ordered Mo0.5W0.5Ni2Si3 (space group Pm, #6) / HSE12s (remark: doubtful: it includes the strain energy of another functional's geometry) / ΔH_mix relative to MoNi2Si3 (Pmc21) and WNi2Si3 (Pmc21) 0.024 meV per atom